Simulation summary

| formula | space group | functional | volume [Å³/atom] |
|---|---|---|---|
| AcScTeO6 | P312 | DFT-PBEsol | 14.6 |
| lead niobium oxide (Pb3Nb2O8) | R-3m | MACE-MPA-0 (machine-learned potential) | 17.0 |